Simulation summary

clean alpha-Al2O3 (0001), ordered monolayer of the carboxylic acid C12H22O2 (R-COOH → RCOO* + H*, R = undec-10-enyl, H* on a surface anion), 2.56 molecules per nm², 1 per cell by BEEF-vdW on rev-vdW-DF2 geometries (remark: this kind of calculation missed its lab check; such changes were mostly too negative) → coating-induced vacuum level shift without band bending -1.02 eV
(110) face of bare molybdenum, ordered monolayer of the sulfonic acid C12H26O3S (R-SO3H → RSO3* + ½ H2, R = dodecyl), 4.77 molecules per nm², 1 per cell by rev-vdW-DF2 (remark: this kind of calculation missed its lab check; such changes were mostly too negative) → work function change upon coating -3.09 eV
bare W(110), ordered monolayer of the thiol C11H22S (R-SH → RS* + ½ H2, R = undec-10-enyl), 4.04 molecules per nm², 2 per cell by BEEF-vdW on rev-vdW-DF2 geometries (remark: this kind of calculation missed its lab check; such changes were mostly too negative) → work function change upon coating -1.66 eV
clean (-111) surface of monoclinic HfO2, ordered monolayer of the sulfonic acid C12H26O3S (R-SO3H → RSO3* + H*, R = dodecyl, H* on a surface anion), 4.58 molecules per nm², 2 per cell by BEEF-vdW on rev-vdW-DF2 geometries (remark: this kind of calculation missed its lab check; such changes were mostly too negative) → coating-induced vacuum level shift without band bending -0.58 eV
(111) face of bare iridium, ordered monolayer of the phosphonic acid C8H19O3P (R-PO(OH)2 → RPO3H* + ½ H2, R = octyl), 4.49 molecules per nm², 2 per cell by BEEF-vdW on rev-vdW-DF2 geometries (remark: this kind of calculation missed its lab check; such changes were mostly too negative) → work function change upon coating -2.24 eV
uncoated TiN(100) substrate, ordered monolayer of the sulfonic acid C12H26O3S (R-SO3H → RSO3* + ½ H2, R = dodecyl), 3.74 molecules per nm², 1 per cell by r²SCAN+rVV10 on rev-vdW-DF2 geometries (remark: this kind of calculation missed its lab check; such changes were mostly too negative) → work function change upon coating 1.25 eV
bare Cu(111), ordered monolayer of the thiol C12H23F3S (R-SH → RS* + ½ H2, R = 12,12,12-trifluorododecyl), 3.64 molecules per nm², 1 per cell by optB88-vdW on rev-vdW-DF2 geometries (remark: this kind of calculation missed its lab check; without the metal adatoms that real thiolates bind; such changes were mostly too negative; noisy by about 0.05 eV) → work function change upon coating 0.32 eV
bare Cu2O(111), ordered monolayer of the phosphonic acid C12H24F3O3P (R-PO(OH)2 → RPO3H* + H*, R = 12,12,12-trifluorododecyl, H* on a surface anion), 3.23 molecules per nm², 1 per cell by BEEF-vdW on rev-vdW-DF2 geometries (remark: this kind of calculation missed its lab check; such changes were mostly too negative; a non-stoichiometric surface may be more stable; includes a rearrangement of the surface) → coating-induced vacuum level shift without band bending 0.15 eV
TiO2(101) (anatase, clean surface), ordered monolayer of the thiol C12H23F3S (R-SH → RS* + H*, R = 12,12,12-trifluorododecyl, H* on a surface anion), 3.45 molecules per nm², 2 per cell by rev-vdW-DF2 (remark: this kind of calculation missed its lab check; such changes were mostly too negative; protons moved, so the layer isn't quite the equation's product) → coating-induced vacuum level shift without band bending -0.37 eV
clean (001) surface of monoclinic WO3, ordered monolayer of the amine C10H6F17N (R-NH2 → RNH2*, R = 1H,1H,2H,2H-perfluorodecyl), 3.69 molecules per nm², 2 per cell by r²SCAN+rVV10 on rev-vdW-DF2 geometries (remark: this kind of calculation missed its lab check; such changes were mostly too negative) → coating-induced vacuum level shift without band bending -0.61 eV
bare wurtzite ZnO(10-10), ordered monolayer of the phosphonic acid C8H19O3P (R-PO(OH)2 → RPO3H* + H*, R = octyl, H* on a surface anion), 2.98 molecules per nm², 1 per cell by BEEF-vdW on rev-vdW-DF2 geometries (remark: this kind of calculation missed its lab check; such changes were mostly too negative) → coating-induced vacuum level shift without band bending -0.49 eV
(111) face of bare gold, ordered monolayer of the carboxylic acid C5H10O2 (R-COOH → RCOO* + ½ H2, R = butyl), 5.49 molecules per nm², 2 per cell by BEEF-vdW on rev-vdW-DF2 geometries (remark: this kind of calculation missed its lab check; such changes were mostly too negative; without the herringbone reconstruction) → work function change upon coating -0.76 eV
α-cristobalite SiO2(101) surface with 4.9 single silanol groups per nm², ordered monolayer of the aminosilane C16H21NSi (O-H* + R-SiMe2(NMe2) → O-SiMe2R* + HNMe2, R = biphenyl-4-yl), 2.45 molecules per nm², 2 per cell by optB88-vdW on rev-vdW-DF2 geometries (remark: this kind of calculation missed its lab check; such changes were mostly too negative) → coating-induced vacuum level shift without band bending -0.69 eV
bare Co(0001), ordered monolayer of the phosphonic acid C12H27O3P (R-PO(OH)2 → RPO3H* + ½ H2, R = dodecyl), 3.17 molecules per nm², 1 per cell by r²SCAN+rVV10 on rev-vdW-DF2 geometries (remark: this kind of calculation missed its lab check; such changes were mostly too negative) → work function change upon coating -1.15 eV
(0001) face of bare ruthenium, ordered monolayer of the thiol C11H25NS (R-SH → RS* + ½ H2, R = 11-aminoundecyl), 3.97 molecules per nm², 1 per cell by rev-vdW-DF2 (remark: this kind of calculation missed its lab check; such changes were mostly too negative) → work function change upon coating -3.16 eV
(110) face of bare tantalum, ordered monolayer of the thiol C10H5F17S (R-SH → RS* + ½ H2, R = 1H,1H,2H,2H-perfluorodecyl), 3.72 molecules per nm², 2 per cell by rev-vdW-DF2 (remark: this kind of calculation missed its lab check; such changes were mostly too negative) → work function change upon coating -0.19 eV
(111) face of bare silver, ordered monolayer of the carboxylic acid C9H18O2 (R-COOH → RCOO* + ½ H2, R = octyl), 5.56 molecules per nm², 2 per cell by rev-vdW-DF2 (remark: this kind of calculation missed its lab check; such changes were mostly too negative) → work function change upon coating -0.33 eV
bare rutile SnO2(110), ordered monolayer of the thiol C4H10S (R-SH → RS* + H*, R = butyl, H* on a surface anion), 3.11 molecules per nm², 2 per cell by rev-vdW-DF2 (remark: this kind of calculation missed its lab check; sensitive to the slab's thickness; such changes were mostly too negative) → coating-induced vacuum level shift without band bending -1.37 eV
H-capped Si(111) (every first-layer Si bearing a single H), ordered monolayer of the alkyne C8H6 (Si-H* + R-C≡CH → Si-CH=CHR*, R = phenyl), 3.13 molecules per nm², 2 per cell by BEEF-vdW on rev-vdW-DF2 geometries (remark: this kind of calculation missed its lab check; such changes were mostly too negative) → coating-induced vacuum level shift without band bending -0.80 eV